Simulation summary

dizinc pyrophosphate [P1̄] | r2SCAN shifted to the HSE06 gap | refractive index at 589 nm (at 24° from a) 1.67 | refractive index at 589 nm (at 43° from c) 1.69 | refractive index at 589 nm (at 37° from b) 1.70
CsCrP₂S₇ [C2] | r2SCAN shifted to the HSE06 gap | refractive index at 589 nm (perpendicular to the ab plane) 2.15 | refractive index at 589 nm (along b) 2.33 | refractive index at 589 nm (along a) 2.39
Sr3Lu2O6 [I4/mmm] | r2SCAN shifted to the HSE06 gap | refractive index at 589 nm (across c) 1.88 | refractive index at 589 nm (along c) 1.95
CsCuBe₂F₈ [R3̄] | r2SCAN shifted to the HSE06 gap | refractive index at 589 nm (across c) 1.58 | refractive index at 589 nm (along c) 1.63
BaCu(SeO₃)₂ [P2₁/c] | r2SCAN shifted to the HSE06 gap | refractive index at 589 nm (nearly perpendicular to the bc plane) 1.84 | refractive index at 589 nm (at 4° from c) 1.86 | refractive index at 589 nm (along b) 1.87
TlAuCl2F2 [C2/c] | r2SCAN+rVV10 shifted to the HSE06 gap | refractive index at 589 nm (at 38° from c) 2.03 | refractive index at 589 nm (at 20° from a) 2.11 | refractive index at 589 nm (along b) 2.18
MnPtI6 [P-31m] | r2SCAN+U+rVV10 shifted to the HSE06 gap | refractive index at 589 nm (across c) 3.17 | refractive index at 589 nm (along c) 2.96
SnIrTe [P2₁] | r2SCAN shifted to the HSE06 gap | refractive index at 589 nm (at 24° from a) 4.56 | refractive index at 589 nm (along b) 4.78 | refractive index at 589 nm (at 49° from c) 4.79
PbFe2(AsO4)2(OH)2 [C2/m] | r2SCAN+U shifted to the HSE06 gap | refractive index at 589 nm (at 24° from a) 2.00 | refractive index at 589 nm (at 48° from c) 2.07 | refractive index at 589 nm (along b) 2.08; vs experiment: PbFe2(AsO4)2(OH)2 (carminite, Cccm): refractive index = 2.08 (at 589 nm, greatest principal value)
NaTi8O13 [P1] | r2SCAN+U shifted to the HSE06 gap | refractive index at 589 nm (at 37° from a) 2.65 | refractive index at 589 nm (at 52° from b) 2.69 | refractive index at 589 nm (nearly perpendicular to the ab plane) 3.48
Ce₃CI₅ [P1̄] | r2SCAN+U shifted to the HSE06 gap | refractive index at 589 nm (at 19° from b) 2.60 | refractive index at 589 nm (at 44° from a) 2.87 | refractive index at 589 nm (at 46° from c) 3.13
NaSr3CoO6 [R-3c] | r2SCAN+U shifted to the HSE06 gap | refractive index at 589 nm (across c) 2.84 | refractive index at 589 nm (along c) 2.87
TmAgHfS4 [Imma] | r2SCAN shifted to the HSE06 gap | refractive index at 589 nm (along a) 2.88 | refractive index at 589 nm (along b) 2.88 | refractive index at 589 nm (along c) 2.87
Na₅NbS₄Cl₂ [Amm2] | r2SCAN+rVV10 shifted to the HSE06 gap | refractive index at 589 nm (along a) 2.01 | refractive index at 589 nm (along b) 2.07 | refractive index at 589 nm (along c) 2.08
B₃N₃H₆Cl₆ [Pnma] | r2SCAN+rVV10 shifted to the HSE06 gap | refractive index at 589 nm (along a) 1.72 | refractive index at 589 nm (along b) 1.67 | refractive index at 589 nm (along c) 1.68
Cu₂CrS₄ [I4̄2m] | r2SCAN+rVV10 shifted to the HSE06 gap | refractive index at 589 nm (across c) 3.76 | refractive index at 589 nm (along c) 3.32
C₈H₆ClNO₄ [P1̄] | r2SCAN+rVV10 shifted to the HSE06 gap | refractive index at 589 nm (at 30° from b) 1.57 | refractive index at 589 nm (at 43° from a) 1.91 | refractive index at 589 nm (at 47° from a) 2.04
Na₃Sr₃GaAs₄ [P6₃mc] | r2SCAN+rVV10 shifted to the HSE06 gap | refractive index at 589 nm (across c) 3.18 | refractive index at 589 nm (along c) 3.14
CaLaON [Pbcm] | r2SCAN shifted to the HSE06 gap | refractive index at 589 nm (along a) 2.20 | refractive index at 589 nm (along b) 2.49 | refractive index at 589 nm (along c) 2.40
Cu2TiF8 [C2/m] | r2SCAN shifted to the HSE06 gap | refractive index at 589 nm (along c) 1.63 | refractive index at 589 nm (at 3° from b) 1.65 | refractive index at 589 nm (nearly perpendicular to the bc plane) 1.65
PbCd(SeO₃)₂ [R3̄] | r2SCAN shifted to the HSE06 gap | refractive index at 589 nm (across c) 2.14 | refractive index at 589 nm (along c) 2.01
K2TlNbO4 [Fmm2] | r2SCAN shifted to the HSE06 gap | refractive index at 589 nm (along a) 1.94 | refractive index at 589 nm (along b) 1.88 | refractive index at 589 nm (along c) 1.84
strontium orthogermanate [Pnma] | r2SCAN shifted to the HSE06 gap | refractive index at 589 nm (along a) 1.83 | refractive index at 589 nm (along b) 1.79 | refractive index at 589 nm (along c) 1.78
Sr₄FeRuO₈ [Cmmm] | r2SCAN+U shifted to the HSE06 gap | refractive index at 589 nm (along a) 2.58 | refractive index at 589 nm (along b) 2.41 | refractive index at 589 nm (along c) 2.48
Na₂CaZrSe₄ [P2/m] | r2SCAN+rVV10 shifted to the HSE06 gap | refractive index at 589 nm (at 42° from c) 2.61 | refractive index at 589 nm (along b) 2.87 | refractive index at 589 nm (at 24° from a) 2.98
CsCaYF₆ [Imma] | r2SCAN shifted to the HSE06 gap | refractive index at 589 nm (along a) 1.41 | refractive index at 589 nm (along b) 1.40 | refractive index at 589 nm (along c) 1.40
KHIF [Cm] | r2SCAN shifted to the HSE06 gap + SOC | refractive index at 589 nm (at 34° from c) 1.70 | refractive index at 589 nm (along b) 1.70 | refractive index at 589 nm (at 37° from a) 1.81
Tl2Te3 [Cc] | r2SCAN+rVV10 shifted to the HSE06 gap | refractive index at 589 nm (along a) 3.80 | refractive index at 589 nm (perpendicular to the ab plane) 4.51 | refractive index at 589 nm (along b) 5.02
trichlorobiphenyl [Cc] | r2SCAN+rVV10 shifted to the HSE06 gap | refractive index at 589 nm (at 4° from a) 1.65 | refractive index at 589 nm (nearly perpendicular to the ab plane) 2.05 | refractive index at 589 nm (along b) 2.06
dimanganese trisulfate [P2₁/c] | r2SCAN+U shifted to the HSE06 gap | refractive index at 589 nm (at 16° from a) 1.86 | refractive index at 589 nm (at 20° from c) 1.93 | refractive index at 589 nm (along b) 2.03
CsNaCeBr₆ [P3̄1c] | r2SCAN+rVV10 shifted to the HSE06 gap | refractive index at 589 nm (across c) 1.87 | refractive index at 589 nm (along c) 1.86
Sr₃PbTe₄ [Pmmm] | r2SCAN shifted to the HSE06 gap + SOC | refractive index at 589 nm (along a) 3.37 | refractive index at 589 nm (along b) 4.16 | refractive index at 589 nm (along c) 3.17